DFT results

At the DD-PBE0 on HSE06 geometries level, interstitial H in 4H-SiC (P63mc) (4H polytype, charge 0, spin 1/2, about C3v symmetry, nucleus: C with 4 Si at 1.88 to 1.91 Å and 1 H at 2.09 Å, 2.09 Å from the atom with the most spin, mean of 3 alike) (remark: this charge is never the stable one) shows an A_iso(¹³C) of 20.1 MHz, a ¹³C anisotropic hyperfine parameter b (A∥ = a + 2b) of 4.28 MHz and a net unpaired spin inside the atomic Voronoi polyhedron of 0.039 electrons.

At the PBEsol on HSE06 geometries level, a nearest-neighbor C(O)–Vac(O) pair in bixbyite diindium trioxide (Ia-3) (charge +1, spin 1/2, about C1 symmetry, nucleus: C with 4 In at 2.11 to 2.45 Å, part of the defect and with the most spin) (remark: this charge is never the stable one) shows an A_iso(¹³C) of 63.5 MHz, a ¹³C anisotropic hyperfine parameter b (A∥ = a + 2b) of 52.8 MHz and a net unpaired spin inside the atomic Voronoi polyhedron of 0.656 electrons.

At the PBEsol on HSE06 geometries level, the point defect N(C) in C (carbon) (Fd-3m) (charge 0, spin 1/2, about C3v symmetry, nucleus: C with 4 C at 1.54 to 1.55 Å, 2.52 Å from the atom with the most spin, mean of 6 alike) shows an A_iso(¹³C) of 8.30 MHz, a ¹³C anisotropic hyperfine parameter b (A∥ = a + 2b) of 1.02 MHz and a net unpaired spin inside the atomic Voronoi polyhedron of 0.009 electrons.

At the PBEsol on HSE06 geometries level, a nearest-neighbor C(Si)–H(i) pair in zinc blende SiGe (an ordered alloy, charge 0, spin 1/2, about C3v symmetry, nucleus: C with 1 H at 1.11 Å and 3 Ge at 2.05 Å, part of the defect, 3.27 Å from the atom with the most spin) shows an A_iso(¹³C) of 104 MHz, a ¹³C anisotropic hyperfine parameter b (A∥ = a + 2b) of 3.80 MHz and a net unpaired spin inside the atomic Voronoi polyhedron of 0.047 electrons.

According to PBEsol on HSE06 geometries, C on Si's site next to interstitial C in diamond cubic Si (Fd-3m) (charge -1, spin 1/2, about C2v symmetry, nucleus: C with 1 C at 1.44 Å and 2 Si at 1.85 Å, part of the defect, 1.44 Å from the atom with the most spin) has an A_iso(¹³C) of -12.8 MHz, a ¹³C anisotropic hyperfine parameter b (A∥ = a + 2b) of 1.66 MHz and a net unpaired spin inside the atomic Voronoi polyhedron of 0.029 electrons.

According to hybrid DFT (HSE06), the point defect C(Al) in sapphire (aluminum(III) oxide) (charge +3, spin 1, about C1 symmetry, nucleus: C with 3 O at 1.29 to 1.30 Å, part of the defect, 2.84 Å from the atom with the most spin) has an A_iso(¹³C) of -0.10 MHz, a ¹³C anisotropic hyperfine parameter b (A∥ = a + 2b) of 0.55 MHz, a net unpaired spin inside the atomic Voronoi polyhedron of 0.001 electrons and a site-projected net spin of p character (PAW sphere) of 0.001 electrons.

At the hybrid DFT (HSE06) level, a nearest-neighbor C(Si)–Mg(Si) pair in α-quartz silicon(IV) oxide (charge -1, spin 1/2, about C1 symmetry, nucleus: C with 3 O at 1.21 to 1.32 Å, part of the defect, 2.55 Å from the atom with the most spin) shows an A_iso(¹³C) of -0.18 MHz, a ¹³C anisotropic hyperfine parameter b (A∥ = a + 2b) of 0.92 MHz and a net unpaired spin inside the atomic Voronoi polyhedron of -0.001 electrons.

At the hybrid DFT (HSE06) level, the point defect C(O) in monoclinic hafnium(IV) oxide (charge -1, spin 1/2, on the O site with 4 Hf at a mean 2.20 Å, about C1 symmetry, nucleus: C with 4 Hf at 2.15 to 2.27 Å, part of the defect and with the most spin) (remark: this charge is never the stable one) shows an A_iso(¹³C) of 22.6 MHz, a ¹³C anisotropic hyperfine parameter b (A∥ = a + 2b) of 58.5 MHz, a net unpaired spin inside the atomic Voronoi polyhedron of 0.695 electrons, a s-orbital spin population in the atom's PAW sphere of 0.015 electrons and a site-projected net spin of p character (PAW sphere) of 0.338 electrons.

According to hybrid DFT (HSE06), the point defect C(O) in periclase (magnesium monoxide) (charge -1, spin 1/2, about D3d symmetry, nucleus: C with 6 Mg at 2.11 Å, part of the defect and with the most spin) has an A_iso(¹³C) of 13.4 MHz, a ¹³C anisotropic hyperfine parameter b (A∥ = a + 2b) of 61.1 MHz, a net unpaired spin inside the atomic Voronoi polyhedron of 0.697 electrons, a s-orbital spin population in the atom's PAW sphere of 0.014 electrons and a site-projected net spin of p character (PAW sphere) of 0.348 electrons.